Relaxed structures from a DFT study of these cases:
- an N dangling bond (backed by two Al and one Ga) with Se in place of the N near the interface of SiO2 on the polar faces of Al0.25Ga0.75N
- an N dangling bond (backed by two Al and one Ga) near the interface of SiO2 on the polar faces of Al0.25Ga0.75N

They can include metastable forms and reference structures, such as a clean host or a free molecule. Learned potentials proposed many of the starting structures, and made any amorphous part.

A periodic cell (Al20Ga59H5N74O73SeSi33, charge +3, net moment 1 μB), relaxed in r2SCAN:
265
Lattice="11.4786 0 0 -0.4415 11.4701 0 0.8757 -0.6175 24.9292" pbc="T T T"
Se 10.716 9.536 0.182
N 8.444 7.087 0.489
N 2.403 8.79 0.46
N 4.622 11.072 0.594
N 9.424 4.154 0.685
N 6.243 4.868 0.744
N 3.31 5.695 0.728
N 0.206 6.386 0.697
N 5.445 7.898 0.694
N 1.942 0.439 0.819
N 1.064 3.356 0.825
N 7.726 10.328 0.843
N 10.366 1.157 0.906
N 7.236 1.896 0.863
N 4.16 2.697 0.963
Ga 10.214 7.454 1.236
Ga 4.16 9.283 1.235
Ga 3.777 0.869 1.334
Ga 11.192 4.64 1.335
Ga 8.012 5.35 1.273
Ga 1.952 7.019 1.279
Ga 7.229 8.481 1.305
Al 1.297 10.108 1.262
Ga 6.763 0.097 1.372
Al 0.616 1.628 1.432
Ga 9.012 2.413 1.408
Ga 2.803 3.958 1.431
Al 5.031 6.148 1.386
Ga 5.923 3.159 1.505
Al 9.351 10.968 1.495
N 10.282 7.699 3.183
N 4.133 9.222 3.233
N 1.126 9.98 3.16
N 6.786 0.085 3.315
N 3.74 0.848 3.297
N 0.638 1.629 3.301
N 11.189 4.674 3.283
N 8.048 5.433 3.257
N 5.022 6.205 3.286
N 1.989 7.002 3.267
N 7.176 8.474 3.26
N 9.444 10.797 3.324
N 8.989 2.397 3.351
N 5.926 3.195 3.419
N 2.821 3.985 3.365
Ga 10.799 9.494 3.817
Ga 1.962 0.332 3.88
Ga 10.345 1.134 3.945
Ga 1.05 3.419 3.945
Ga 9.41 4.199 3.93
Al 6.33 4.962 3.93
Al 3.28 5.734 3.912
Ga 0.191 6.463 3.872
Ga 8.516 7.209 3.9
Al 5.439 7.974 3.87
Al 2.406 8.748 3.878
Ga 7.655 10.26 3.932
Ga 4.586 11.016 3.933
Ga 7.225 1.87 3.98
Ga 4.139 2.649 3.953
N 1.95 0.333 5.823
N 6.339 4.965 5.825
N 3.249 5.749 5.815
N 5.43 8.02 5.782
N 2.419 8.738 5.807
N 10.792 9.503 5.785
N 10.338 1.107 5.874
N 7.21 1.834 5.915
N 4.129 2.642 5.893
N 1.01 3.432 5.878
N 9.459 4.204 5.878
N 0.2 6.446 5.857
N 8.542 7.239 5.858
N 7.638 10.304 5.885
N 4.615 11.005 5.895
Al 11.199 4.681 6.446
Al 1.951 6.981 6.411
Ga 10.321 7.741 6.447
Al 4.159 9.252 6.449
Ga 1.072 10.026 6.441
Ga 9.45 10.774 6.436
Al 6.78 0.085 6.491
Ga 3.714 0.835 6.48
Ga 0.635 1.616 6.481
Ga 8.997 2.39 6.465
Ga 5.911 3.178 6.491
Ga 2.796 3.951 6.452
Ga 8.093 5.446 6.506
Ga 5.027 6.241 6.499
Ga 7.184 8.503 6.489
N 11.202 4.657 8.341
N 1.958 6.963 8.323
N 6.781 0.102 8.389
N 3.685 0.878 8.437
N 0.667 1.572 8.43
N 8.999 2.38 8.39
N 5.879 3.218 8.449
N 2.824 3.913 8.392
N 10.296 7.768 8.44
N 4.196 9.23 8.367
N 1.082 10.093 8.425
N 9.461 10.765 8.388
N 8.046 5.428 8.469
N 5.08 6.245 8.499
N 7.144 8.481 8.462
Al 4.13 2.667 8.938
Ga 0.167 6.443 8.88
Ga 2.405 8.767 8.914
Ga 10.33 1.1 8.985
Ga 7.224 1.905 9.024
Ga 1.056 3.382 9.038
Ga 9.433 4.159 9.014
Ga 3.303 5.672 9.021
Ga 8.491 7.223 9.044
Ga 10.806 9.562 9.037
Ga 7.677 10.282 9
Ga 4.576 11.042 9.024
Al 1.977 0.368 9.059
Al 6.323 4.939 9.126
Al 5.433 8.006 9.148
N 4.094 2.724 10.776
N 10.325 1.103 10.898
N 9.453 4.113 10.94
N 0.202 6.485 10.852
N 2.389 8.697 10.853
N 7.72 10.283 10.919
N 2.002 0.384 11.012
N 7.279 1.915 10.981
N 1.007 3.316 10.998
N 3.229 5.716 11.012
N 8.526 7.22 11.04
N 4.548 11.024 11.015
N 6.318 4.927 11.095
Al 1.934 6.965 11.161
N 5.37 8.079 11.155
N 10.85 9.551 11.182
Ga 10.321 7.725 11.304
Ga 6.807 0.112 11.507
Ga 3.823 1.001 11.522
Ga 11.221 4.665 11.504
Al 0.575 1.539 11.578
Al 9.042 2.364 11.553
Ga 5.829 3.07 11.571
Ga 8.14 5.371 11.639
Ga 1.238 10.058 11.633
Ga 9.432 10.838 11.586
Ga 2.778 3.89 11.656
Ga 7.221 8.559 11.698
Al 3.975 9.342 11.655
Ga 4.986 6.217 11.811
O 5.08 1.959 13.016
O 2.644 9.771 13.106
O 11.745 0.99 13.209
H 2.803 3.807 13.176
O 11.31 5.304 13.232
O 6.951 -0.11 13.272
O 9.365 2.215 13.256
O 8.615 5.27 13.395
O 7.666 8.912 13.448
O 4.983 6.085 13.639
O 9.106 11.09 13.729
Si 10.323 1.132 13.97
Si 7.536 10.408 14.037
Si 10.01 5.165 14.131
Si 5.2 2.268 14.625
O 3.213 7.712 14.617
O 6.366 3.429 14.748
Si 2.985 9.304 14.684
O 4.396 10.044 14.867
Si 4.106 6.384 14.96
O 3.724 2.713 15.112
O 9.997 6.644 15.13
O 2.973 5.239 15.214
O 10.194 4.097 15.281
H 10.86 6.993 15.406
O 5.638 1.019 15.531
O 10.609 1.515 15.511
O 6.932 10.457 15.543
O 1.153 3.265 15.686
Si 2.701 3.752 15.808
O 7.717 5.629 15.814
O 1.855 9.589 15.807
Si 5.383 10.915 15.819
Si 7.081 4.09 16.048
Si 11.083 2.982 16.054
O 4.993 6.612 16.34
Si 8.765 6.733 16.353
O 8.574 8.327 16.518
O 10.87 9.648 16.58
O 8.145 3.08 16.717
O 5.903 4.309 17.128
Si 0.922 9.416 17.147
O 4.888 10.566 17.299
O 3.019 3.785 17.364
Si 9.44 9.463 17.352
O 10.614 3.111 17.602
O 8.586 10.808 17.615
Si 5.527 5.79 17.671
O 9.42 6.203 17.715
O 0.972 7.904 17.796
Si 9.048 3.006 18.081
O 1.357 10.517 18.26
O 6.896 6.323 18.437
Si 3.08 4.609 18.733
O 4.351 5.632 18.749
Si 5.338 -0.414 18.84
O 9.865 8.966 18.833
O 8.855 1.632 18.871
O 1.754 5.532 18.871
Si 8.385 5.806 18.933
Si 8.432 0.086 18.958
O 4.433 0.928 18.998
O 6.857 -0.006 19.139
O 8.543 4.202 19.066
Si 1.329 7.064 19.179
O 4.421 9.772 19.713
Si 1.665 -0.404 19.808
O 3.279 3.433 19.802
O 2.596 7.817 19.816
O 2.122 1.127 20.036
Si 3.582 1.863 20.038
O 11.548 6.933 20.218
Si 9.918 9.876 20.195
O 11.16 10.894 20.235
O 8.873 6.541 20.268
O 8.615 10.811 20.256
Si 3.273 9.056 20.606
O 2.108 10.165 20.811
Si 10.171 7.15 21.037
O 9.99 8.736 21.321
O 4.477 1.947 21.377
O 3.755 8.476 22.036
O 5.732 -0.248 22.12
O 10.103 6.456 22.531
Si 5.291 1.232 22.551
O 5.387 4.216 23.229
O 1.73 7.278 23.215
O 6.121 8.652 23.23
O 6.534 1.965 23.309
O 11.513 4.294 23.28
O 1.544 0.699 23.432
O 10.209 1.938 23.367
O 8.828 4.198 23.412
O 2.782 4.628 23.353
O 7.358 6.234 23.357
Si 2.951 8.287 23.455
Ga 5.999 10.404 23.535
O 7.773 10.878 23.506
O 4.636 6.627 23.565
O 8.736 8.255 23.626
O 2.501 9.87 23.588
O 10.288 10.339 23.566
O 4.119 0.891 23.692
Ga 7.053 3.734 23.713
Ga 1.255 5.564 23.654
Si 8.938 6.64 23.653
Si 10.243 3.485 23.794
Ga 11.286 0.609 23.864
Si 4.215 5.053 23.857
Si 6.141 7.225 23.85
Si 2.84 -0.046 23.972
Si 8.805 9.794 24.004
H 1.99 2.767 24.73
H 8.067 1.259 24.766
H 5.093 2.109 24.876

A periodic cell (Al20Ga59H5N74O73SeSi33, charge +4), relaxed in r2SCAN:
265
Lattice="11.4786 0 0 -0.4415 11.4701 0 0.8757 -0.6175 24.9292" pbc="T T T"
N 8.467 7.153 0.446
N 2.534 8.773 0.568
N 9.461 4.182 0.658
N 6.279 4.871 0.745
N 3.336 5.667 0.724
N 0.257 6.371 0.709
N 5.464 7.883 0.745
N 4.65 11.108 0.686
N 1.956 0.397 0.779
N 1.113 3.355 0.823
N 10.453 1.245 0.928
N 7.292 1.889 0.882
N 7.654 10.271 0.927
N 4.195 2.673 0.987
Ga 10.301 7.569 1.116
Al 1.322 10.051 1.212
Ga 8.058 5.385 1.255
Ga 2.011 7.018 1.32
Ga 4.215 9.309 1.35
Al 9.301 11.064 1.319
Ga 3.776 0.859 1.4
Ga 9.055 2.463 1.423
Ga 11.224 4.637 1.353
Al 5.057 6.122 1.416
Ga 7.238 8.438 1.383
Ga 6.763 0.125 1.467
Al 0.693 1.63 1.455
Ga 5.962 3.157 1.516
Ga 2.845 3.938 1.461
N 10.319 7.729 3.098
N 1.147 9.972 3.121
N 8.084 5.439 3.241
N 9.489 10.796 3.171
N 3.763 0.845 3.34
N 0.694 1.633 3.312
N 11.222 4.675 3.285
N 5.048 6.203 3.305
N 2.025 6.997 3.284
N 7.202 8.459 3.304
N 4.18 9.229 3.307
N 6.82 0.098 3.377
N 9.023 2.406 3.354
N 5.958 3.198 3.428
N 2.855 3.986 3.384
Ga 10.823 9.505 3.78
Ga 1.987 0.313 3.902
Ga 10.385 1.12 3.907
Ga 9.444 4.208 3.942
Al 6.367 4.966 3.946
Al 3.308 5.732 3.946
Ga 0.211 6.479 3.856
Ga 8.574 7.209 3.891
Al 5.471 7.965 3.928
Al 2.428 8.751 3.893
Ga 7.714 10.259 3.918
Ga 7.263 1.887 4.01
Ga 4.171 2.652 3.984
Ga 1.082 3.424 3.969
Ga 4.618 11.022 3.994
N 10.811 9.514 5.748
N 1.972 0.331 5.837
N 10.36 1.101 5.843
N 6.369 4.971 5.838
N 3.272 5.753 5.841
N 0.219 6.457 5.835
N 8.579 7.242 5.844
N 5.457 8.018 5.822
N 2.435 8.743 5.816
N 7.238 1.842 5.935
N 4.155 2.648 5.916
N 1.033 3.439 5.896
N 9.487 4.212 5.885
N 7.677 10.305 5.872
N 4.638 11.009 5.935
Al 1.962 6.986 6.428
Ga 9.481 10.772 6.448
Al 6.814 0.084 6.502
Ga 3.733 0.839 6.508
Ga 0.652 1.615 6.484
Ga 9.03 2.392 6.467
Ga 5.94 3.186 6.514
Ga 2.821 3.957 6.477
Al 11.226 4.703 6.461
Ga 8.124 5.461 6.525
Ga 5.052 6.24 6.533
Ga 10.351 7.754 6.452
Ga 7.224 8.501 6.504
Al 4.175 9.251 6.48
Ga 1.083 10.024 6.463
N 1.955 6.968 8.337
N 6.801 0.102 8.399
N 0.68 1.58 8.43
N 9.02 2.384 8.389
N 2.837 3.925 8.418
N 11.219 4.683 8.356
N 10.316 7.787 8.413
N 4.207 9.23 8.389
N 1.093 10.098 8.431
N 9.483 10.767 8.389
N 3.7 0.89 8.458
N 5.897 3.226 8.467
N 8.07 5.448 8.481
N 5.091 6.246 8.523
N 7.173 8.482 8.475
Ga 2.409 8.768 8.945
Ga 10.348 1.098 8.998
Ga 7.246 1.906 9.032
Al 4.148 2.674 8.957
Ga 1.061 3.389 9.041
Ga 9.451 4.169 9.025
Ga 3.302 5.697 9.043
Ga 0.158 6.475 8.957
Ga 7.705 10.283 9.018
Ga 4.589 11.042 9.043
Al 1.987 0.37 9.077
Al 6.347 4.952 9.149
Ga 8.557 7.243 9.104
Ga 10.821 9.546 9.108
Al 5.451 8.011 9.17
N 4.085 2.752 10.802
N 10.319 1.121 10.899
N 9.461 4.109 10.943
N 0.166 6.517 10.895
N 2.383 8.702 10.876
N 7.727 10.294 10.932
N 2.01 0.409 11.024
N 7.274 1.921 10.98
N 0.988 3.323 11.005
N 3.217 5.737 11.037
N 4.547 11.033 11.024
N 6.33 4.937 11.114
N 8.555 7.254 11.056
N 10.855 9.6 11.128
Al 1.896 6.981 11.233
N 5.365 8.088 11.164
Ga 6.802 0.117 11.519
Ga 11.211 4.696 11.547
Ga 3.824 1.011 11.553
Al 0.566 1.54 11.601
Al 9.029 2.371 11.584
Ga 5.842 3.089 11.596
Ga 2.765 3.919 11.62
Ga 9.444 10.843 11.615
Ga 8.152 5.422 11.667
Ga 10.341 7.759 11.739
Ga 7.224 8.552 11.706
Al 3.96 9.355 11.683
Ga 1.218 10.078 11.655
Ga 4.988 6.237 11.832
O 5.075 1.938 13
O 2.613 9.808 13.11
O 11.716 0.958 13.212
H 2.687 3.843 13.172
O 6.949 -0.08 13.279
O 9.323 2.152 13.269
O 11.365 5.158 13.284
H 10.441 7.877 13.29
O 8.684 5.206 13.374
O 7.561 8.916 13.463
O 4.943 6.056 13.647
O 9.091 11.049 13.731
Si 10.298 1.097 13.993
Si 7.506 10.413 14.056
Si 10.067 5.237 14.224
Si 5.164 2.268 14.619
O 3.175 7.707 14.559
O 6.329 3.419 14.734
Si 2.942 9.3 14.685
O 4.372 10.017 14.852
O 3.655 2.724 15.011
Si 4.044 6.377 14.956
O 10.025 6.591 15.145
O 2.906 5.222 15.173
O 10.13 4.031 15.272
O 5.543 1.009 15.533
O 10.582 1.47 15.53
O 6.893 10.488 15.552
O 1.1 3.23 15.7
Si 2.637 3.735 15.775
O 7.677 5.631 15.821
O 1.835 9.586 15.822
Si 5.333 10.905 15.814
Si 7.053 4.108 16.035
Si 11.021 2.957 16.067
Si 8.854 6.715 16.265
O 4.891 6.601 16.353
O 8.578 8.314 16.491
O 10.832 9.752 16.614
O 8.079 3.066 16.72
O 5.844 4.302 17.093
Si 0.863 9.4 17.137
O 3.018 3.749 17.317
Si 9.399 9.451 17.338
O 4.84 10.536 17.289
O 10.548 3.074 17.617
O 8.515 10.78 17.631
Si 5.462 5.766 17.669
O 9.357 6.205 17.715
O 0.846 7.871 17.738
Si 8.974 2.998 18.085
O 1.353 10.441 18.304
O 6.803 6.301 18.467
Si 3.002 4.569 18.695
O 4.278 5.577 18.747
Si 5.274 -0.43 18.82
O 1.657 5.473 18.8
O 9.82 8.961 18.837
O 4.407 0.944 18.933
O 8.751 1.623 18.876
Si 8.316 5.81 18.901
Si 8.362 0.068 18.959
O 8.482 4.204 19.068
Si 1.235 7.015 19.081
O 6.79 -0.068 19.174
O 2.548 7.755 19.641
O 4.292 9.797 19.717
O 3.146 3.376 19.765
Si 1.193 10.975 19.85
Si 3.568 1.835 20.008
O 2.176 0.999 20.143
O 8.806 6.559 20.25
O 11.509 6.928 20.209
Si 9.871 9.892 20.175
O 11.111 10.914 20.24
O 8.566 10.818 20.268
Si 3.175 8.943 20.524
O 1.968 9.975 20.868
Si 10.109 7.176 20.982
O 4.542 1.991 21.3
O 9.968 8.765 21.331
O 3.684 8.201 21.863
O 5.705 -0.219 22.185
Si 5.268 1.286 22.53
O 10.034 6.516 22.514
O 5.428 4.301 23.211
O 11.497 4.344 23.23
O 1.559 0.281 23.297
O 6.51 1.985 23.329
O 2.795 4.667 23.281
O 7.294 6.29 23.343
O 10.328 1.922 23.358
O 8.828 4.152 23.389
O 1.877 7.428 23.549
Si 3.542 8.268 23.493
O 5.551 8.691 23.502
O 7.732 10.848 23.532
O 4.039 1.05 23.65
O 4.561 6.65 23.616
Si 8.89 6.713 23.631
O 8.516 8.311 23.568
O 3.126 9.885 23.595
Ga 5.937 10.5 23.646
Ga 7.064 3.72 23.717
Ga 1.278 5.514 23.718
Si 10.263 3.482 23.767
Si 2.964 -0.125 23.928
Ga 11.387 0.591 23.892
Si 4.213 5.024 23.874
Si 6.112 7.242 23.943
Si 8.728 9.783 24.119
Se 0.557 8.574 24.235
O 10.281 10.282 24.19
H 2.063 2.766 24.73
H 8.11 1.235 24.786
H 5.107 2.057 24.898

A periodic cell (Al20Ga59H5N74O73SeSi33), relaxed in r2SCAN:
265
Lattice="11.4786 0 0 -0.4415 11.4701 0 0.8757 -0.6175 24.9292" pbc="T T T"
Se 10.769 9.532 0.175
N 8.458 7.147 0.484
N 2.434 8.758 0.549
N 9.429 4.175 0.683
N 0.222 6.367 0.739
N 5.45 7.912 0.728
N 4.591 11.071 0.666
N 1.943 0.396 0.848
N 1.073 3.34 0.836
N 6.25 4.885 0.759
N 3.325 5.689 0.755
N 7.741 10.365 0.829
N 10.374 1.16 0.884
N 7.237 1.921 0.875
N 4.168 2.687 1.002
Ga 10.275 7.536 1.246
Ga 11.198 4.637 1.35
Ga 8.03 5.394 1.258
Ga 1.957 7.015 1.328
Ga 7.249 8.527 1.31
Ga 4.15 9.28 1.302
Al 1.269 10.047 1.304
Ga 6.77 0.11 1.36
Ga 3.757 0.86 1.392
Al 0.619 1.605 1.427
Ga 9.027 2.417 1.39
Al 5.044 6.158 1.413
Ga 5.932 3.176 1.525
Ga 2.807 3.949 1.452
Al 9.393 10.947 1.452
N 10.293 7.692 3.213
N 1.142 9.974 3.212
N 6.788 0.093 3.319
N 3.739 0.852 3.343
N 0.644 1.624 3.303
N 8.994 2.401 3.343
N 11.194 4.666 3.296
N 8.052 5.442 3.253
N 5.029 6.21 3.31
N 1.997 6.995 3.307
N 7.184 8.484 3.266
N 4.144 9.221 3.288
N 9.454 10.797 3.305
N 5.931 3.204 3.438
N 2.825 3.987 3.385
Ga 10.803 9.491 3.827
Ga 1.959 0.322 3.906
Ga 10.346 1.127 3.937
Ga 9.411 4.203 3.933
Al 6.343 4.971 3.947
Al 3.285 5.735 3.941
Ga 0.188 6.458 3.894
Ga 8.529 7.215 3.907
Al 5.455 7.979 3.899
Al 2.412 8.745 3.919
Ga 7.669 10.272 3.931
Ga 7.233 1.872 3.982
Ga 4.144 2.654 3.979
Ga 1.05 3.412 3.958
Ga 4.597 11.02 3.958
N 1.95 0.335 5.845
N 6.347 4.97 5.839
N 3.254 5.749 5.839
N 5.439 8.02 5.807
N 2.423 8.734 5.839
N 10.793 9.507 5.791
N 10.338 1.109 5.869
N 7.212 1.836 5.918
N 4.134 2.647 5.914
N 1.011 3.434 5.889
N 9.46 4.209 5.881
N 0.203 6.442 5.865
N 8.543 7.242 5.859
N 7.641 10.307 5.886
N 4.619 11.006 5.917
Al 1.945 6.976 6.441
Al 6.786 0.086 6.503
Ga 3.714 0.836 6.5
Ga 0.631 1.617 6.494
Ga 9.001 2.394 6.47
Ga 5.919 3.184 6.508
Ga 2.795 3.954 6.477
Al 11.2 4.689 6.467
Ga 8.102 5.46 6.533
Ga 5.032 6.242 6.528
Ga 10.325 7.743 6.464
Ga 7.198 8.503 6.516
Al 4.162 9.25 6.474
Ga 1.067 10.024 6.468
Ga 9.454 10.773 6.451
N 1.944 6.958 8.339
N 6.779 0.105 8.397
N 0.665 1.575 8.434
N 8.996 2.382 8.388
N 2.821 3.917 8.409
N 11.199 4.665 8.351
N 10.297 7.772 8.413
N 4.195 9.229 8.385
N 1.081 10.092 8.433
N 9.46 10.764 8.389
N 3.685 0.883 8.451
N 5.882 3.226 8.46
N 8.053 5.442 8.485
N 5.076 6.244 8.518
N 7.152 8.479 8.478
Ga 2.395 8.757 8.932
Ga 10.325 1.097 8.99
Ga 7.226 1.908 9.036
Al 4.13 2.674 8.953
Ga 9.434 4.163 9.035
Ga 3.288 5.683 9.049
Ga 0.133 6.462 8.956
Ga 7.68 10.28 9.013
Ga 4.576 11.041 9.042
Al 1.971 0.366 9.069
Ga 1.044 3.389 9.057
Ga 8.536 7.239 9.116
Ga 10.796 9.536 9.094
Al 6.336 4.95 9.151
Al 5.439 8.007 9.168
N 4.095 2.73 10.786
N 10.313 1.117 10.893
N 9.445 4.102 10.945
N 0.165 6.488 10.881
N 2.374 8.685 10.866
N 7.711 10.289 10.929
N 2.003 0.39 11.017
N 7.267 1.916 10.984
N 1.001 3.309 11.001
N 3.214 5.722 11.032
N 4.542 11.023 11.029
N 6.324 4.935 11.112
N 8.553 7.242 11.055
N 10.844 9.578 11.092
Al 1.887 6.954 11.202
N 5.356 8.08 11.158
Ga 6.806 0.111 11.523
Ga 3.817 1.006 11.525
Ga 11.208 4.674 11.541
Al 0.562 1.538 11.58
Al 9.031 2.367 11.569
Ga 5.831 3.083 11.582
Ga 1.195 10.051 11.607
Ga 9.448 10.829 11.556
Ga 2.76 3.892 11.664
Ga 8.171 5.408 11.671
Ga 7.233 8.537 11.691
Al 3.954 9.337 11.665
Ga 4.981 6.218 11.818
Ga 10.345 7.74 11.759
O 5.075 1.964 13.021
O 2.637 9.762 13.11
O 11.718 0.955 13.199
H 2.809 3.787 13.18
O 6.952 -0.076 13.291
O 9.309 2.126 13.261
O 11.384 5.151 13.279
H 10.549 7.858 13.273
O 8.687 5.257 13.389
O 7.545 8.902 13.459
O 4.962 6.066 13.646
O 9.095 11.029 13.743
Si 10.297 1.078 13.973
Si 7.51 10.397 14.039
Si 10.075 5.244 14.203
Si 5.194 2.28 14.629
O 3.223 7.711 14.635
O 6.357 3.436 14.749
Si 2.966 9.298 14.686
O 4.37 10.057 14.877
Si 4.095 6.371 14.972
O 3.709 2.707 15.108
O 10.138 4.003 15.228
O 2.961 5.227 15.229
O 10.076 6.558 15.188
O 5.62 1.029 15.54
O 10.608 1.454 15.511
O 6.909 10.461 15.55
O 1.131 3.229 15.677
Si 2.668 3.736 15.796
O 1.846 9.588 15.816
Si 5.366 10.924 15.817
O 7.715 5.611 15.882
Si 11.045 2.953 16.02
Si 7.09 4.094 16.052
Si 8.912 6.685 16.286
O 4.978 6.592 16.354
O 8.604 8.283 16.511
O 10.857 9.728 16.621
O 8.105 3.027 16.724
O 5.884 4.276 17.125
Si 0.894 9.407 17.14
Si 9.422 9.426 17.342
O 4.87 10.586 17.303
O 2.984 3.745 17.358
O 10.592 3.07 17.583
O 8.537 10.76 17.624
Si 5.52 5.755 17.674
O 9.409 6.193 17.748
O 0.92 7.902 17.796
Si 9.029 2.977 18.068
O 1.384 10.486 18.27
O 6.85 6.276 18.499
Si 3.041 4.589 18.713
O 4.318 5.595 18.735
Si 5.316 -0.414 18.846
O 1.716 5.512 18.845
O 9.84 8.947 18.836
O 8.839 1.601 18.869
Si 8.366 5.783 18.921
Si 8.411 0.056 18.959
O 4.428 0.94 19.019
O 8.526 4.171 19.058
O 6.834 -0.025 19.169
Si 1.282 7.043 19.152
O 4.373 9.771 19.698
Si 1.653 -0.446 19.813
O 3.218 3.418 19.798
O 2.565 7.793 19.765
Si 3.549 1.857 20.049
O 2.112 1.086 20.055
O 11.527 6.896 20.224
Si 9.9 9.86 20.192
O 11.141 10.881 20.209
O 8.848 6.493 20.285
O 8.594 10.793 20.264
Si 3.24 9.013 20.582
O 2.07 10.111 20.831
Si 10.142 7.13 21.029
O 9.981 8.713 21.305
O 4.425 1.973 21.4
O 3.763 8.376 21.958
O 5.654 -0.234 22.151
Si 5.234 1.252 22.575
O 10.062 6.498 22.552
O 5.426 4.347 23.222
O 6.464 2.012 23.319
O 10.31 1.989 23.344
O 11.491 4.379 23.276
O 1.81 7.265 23.262
O 6.005 8.671 23.274
O 10.091 10.505 23.347
O 1.565 0.524 23.41
O 8.808 4.149 23.4
O 2.787 4.604 23.391
O 7.354 6.289 23.387
Si 3.103 8.197 23.465
O 8.028 -0.527 23.637
O 4.568 6.688 23.621
O 8.649 8.358 23.594
O 2.799 9.831 23.622
Ga 5.857 10.417 23.608
O 4.084 0.934 23.739
Ga 7.049 3.748 23.73
Ga 1.273 5.582 23.708
Si 8.924 6.77 23.671
Ga 11.293 0.577 23.818
Si 10.252 3.518 23.79
Si 4.207 5.07 23.896
Si 6.126 7.253 23.898
Si 2.884 -0.121 24.003
Si 8.751 9.917 23.956
H 2.01 2.762 24.742
H 8.054 1.265 24.779
H 5.096 2.076 24.915
